1. Si(100)-(2×1), with one NH2 and one H on each dimer, and every NH2 on the same side of the row, C atom (in C3H9Si; bonded to 3 H and Si; one of 3 alike) of the adsorbed product of the step N-H* + SiMe3(NMe2) → N-SiMe3* + HNMe2, coverage 0.85 per nm²: r2SCAN+rVV10 (remark: the product may have lower forms) bond length C-H 1.09 Å, bond length C-Si 1.87 Å, height above the adsorbate-free surface's top heavy atom 2.8 Å
2. pristine ruthenium (0001) substrate, C atom (bonded to 3 H and F) of intact adsorbed CH3F, θ = 0.99 nm⁻²: r2SCAN+rVV10 bond length C-H 1.09 Å, bond length C-F 1.42 Å, height above the adsorbate-free surface's top heavy atom 3.2 Å
3. clean RuAl(110) slab, C atom (bonded to H and 2 C, and to Ru of the surface; one of 2 alike) of intact adsorbed thiophene, θ = 1.00 nm⁻²: r2SCAN+rVV10 (remark: at best metastable, as a reacted form is lower) bond length C-H 1.09 Å, shortest bond length C-C 1.43 Å, longest bond length C-C 1.47 Å, bond length C-Ru (to the surface) 2.17 Å, height above the adsorbate-free surface's top heavy atom 2.1 Å
4. clean AlN(101̄0) slab, C atom (in C4H12NSi; bonded to 3 H and Si; one of 2 alike) of reacted SiMe3(NMe2) (split into C4H12NSi (on Al and N) and CH3 (on Al)), θ = 1.08 nm⁻²: r2SCAN+rVV10 (remark: other products may be lower) bond length C-H 1.09 Å, bond length C-Si 1.87 Å, height above the adsorbate-free surface's top heavy atom 2.8 Å
5. hydroxylated alpha-phase Al₂O₃ (0001) with 15.3 × 10¹⁴ bridging OH groups per cm², C atom (bonded to 2 H, C and Ga; one of 3 alike) of intact adsorbed GaEt3, θ = 0.73 nm⁻²: r2SCAN+rVV10 bond length C-H 1.10 Å, bond length C-C 1.54 Å, bond length C-Ga 2.01 Å, height above the adsorbate-free surface's top heavy atom 2.8 Å
6. dried a-SiO₂ with strained, exposed Si atoms and 1.4 free OH groups per nm², C atom (bonded to H, O and 2 C) of intact adsorbed AlMe2(OiPr), θ = 0.69 nm⁻²: r2SCAN+rVV10 (remark: one small patch, and a learned potential made the glass; the surface is metastable, as it has a lower form; at best metastable, as a reacted form is lower) bond length C-H 1.09 Å, bond length C-O 1.50 Å, bond length C-C 1.51 Å, height above the adsorbate-free surface's top heavy atom 1.5 Å
7. O(2×1)/Mo(110) with threefold-hollow adsorption at θ_O = 0.5, C atom (in CHO2; bonded to H and 2 O) of reacted HCOOH (split into CHO2 (on Mo) and H (on O)), θ = 0.89 nm⁻²: r2SCAN+rVV10 (remark: other products may be lower) bond length C-H 1.10 Å, shortest bond length C-O 1.25 Å, longest bond length C-O 1.27 Å, height above the adsorbate-free surface's top heavy atom 1.5 Å
8. pristine iridium (111) substrate, C atom (in C10H8Ru; bonded to H, 2 C and Ru; C-C 1.42 to 1.43 Å, C-Ru 2.18 Å; one of 4 alike) of reacted RuCp2 (split into C10H8Ru (on Ir) and 2 × H (on Ir)), θ = 0.98 nm⁻²: r2SCAN+rVV10 (remark: other products may be lower) bond length C-H 1.08 Å, height above the adsorbate-free surface's top heavy atom 4.2 Å
9. (010)-oriented β-Ga₂O₃ with a hydroxylated surface (terminal OH: 5.8 × 10¹⁴ cm⁻², bridging OH: 5.8 × 10¹⁴ cm⁻²), C atom (in C2H5S; bonded to 2 H, C and S) of the adsorbed product of the step OH* + EtSH → SEt* + H2O, θ = 0.73 nm⁻²: r2SCAN+rVV10 (remark: the product may have lower forms) bond length C-H 1.09 Å, bond length C-C 1.52 Å, bond length C-S 1.83 Å, height above the adsorbate-free surface's top heavy atom 1.2 Å
10. beta-Si₃N₄ (0001) (clean surface), C atom (in C2H5O; bonded to 2 H, O and C) of reacted EtOH (split into C2H5O (on Si) and H (on N)), θ = 0.67 nm⁻²: r2SCAN+rVV10 (remark: the surface is metastable, as it has a lower form; other products may be lower) bond length C-H 1.09 Å, bond length C-O 1.43 Å, bond length C-C 1.51 Å, height above the adsorbate-free surface's top heavy atom 2.0 Å
11. amorphous HfO2 with 6.7 OH per nm², C atom (bonded to 3 H and Si; one of 3 alike) of intact adsorbed trimethyl(pyrrolidino)silane, coverage 0.84 per nm²: r2SCAN+rVV10 (remark: one small patch, and a learned potential made the glass) bond length C-H 1.09 Å, bond length C-Si 1.87 Å, height above the adsorbate-free surface's top heavy atom 1.3 Å
12. bare (001) surface of C54-TiSi₂, C atom (bonded to H and 2 C, and to Ti of the surface) of intact adsorbed MgCp2, θ = 0.64 nm⁻²: r2SCAN+rVV10 (remark: the thin slab distorts; the surface is metastable, as it has a lower form; partly dissociated, with a bond stretched by over 18%) bond length C-H 1.09 Å, bond length C-C 1.42 Å, bond length C-Ti (to the surface) 2.40 Å, height above the adsorbate-free surface's top heavy atom 2.5 Å
13. gaseous triisopropylaluminium (Al(iPr)3), C atom (bonded to H, 2 C and Al; one of 3 alike), isolated molecule: r2SCAN+rVV10 bond length C-H 1.10 Å, shortest bond length C-C 1.53 Å, longest bond length C-C 1.54 Å, bond length C-Al 1.98 Å
14. clean NiAl(110) slab, C atom (bonded to H and 2 C; one of 5 alike) of intact adsorbed aniline, θ = 1.08 nm⁻²: r2SCAN+rVV10 bond length C-H 1.08 Å, bond length C-C 1.39 Å, height above the adsorbate-free surface's top heavy atom 3.6 Å
15. bare MgO(100), C atom (bonded to 2 H, O and C) of intact adsorbed EtOH, coverage 0.71 per nm²: r2SCAN+rVV10 bond length C-H 1.10 Å, bond length C-O 1.43 Å, bond length C-C 1.51 Å, height above the adsorbate-free surface's top heavy atom 3.1 Å
16. bare NiSi(010), in the setting Pnma, whose b is the shortest axis, C atom (in C10H10Ru; bonded to H, 2 C and Ru; one of 8 alike) of reacted RuCp2 (rearranged), coverage 0.89 per nm²: r2SCAN+rVV10 (remark: the thin slab distorts; the surface is metastable, as it has a lower form; other products may be lower) bond length C-H 1.08 Å, shortest bond length C-C 1.42 Å, longest bond length C-C 1.43 Å, bond length C-Ru 2.16 Å, height above the adsorbate-free surface's top heavy atom 3.5 Å